Compound; Symmetry; Case; Method; Remark; Result; experiment
GaAlN2; R3m; (11-20) surface, 9.5 Å film; LDA; doubtful: it includes the strain energy of another functional's geometry; surface energy 2.41 J m⁻²; -
Mg2PtSi(10-10) surface; P63/mmc; 11.0 Å film; LDA; -; calculated VBM–CBM gap 0.00 eV; -
half-Heusler MgPtSb; -; -; PBE; -; "a-axis length 6.349 Å; mass density 8.853 g cm⁻³; mean distance to the closest neighbouring atom 2.749 Å; minimum nearest-neighbour distance 2.749 Å"; a = 6.263 Å (filled zincblende type)
W6C5; C2/m; (110) surface, 4.4 Å film; PET-OMat-S (machine-learned potential); -; surface energy 2.08 J m⁻²; -
ordered Sc0.5Ga0.5N(11-20) surface; P3m1; 6.7 Å film; PBEsol; -; surface energy 1.47 J m⁻²; -
tetragonal WSi2; I4/mmm; -; PBEsol; -; near-Fermi-level density of states (DOS, window half-width ≈ 0.2 eV) 0.089 states/eV per atom; -
Pb3CdTe4(11-20) surface; R-3m; 9.0 Å film; MACE-MPA-0 (machine-learned potential); -; surface energy 0.13 J m⁻²; -
SnSi2CGe2; Imm2; (100) surface, 3.8 Å film; LDA; -; electron affinity (EA) 4.32 eV; -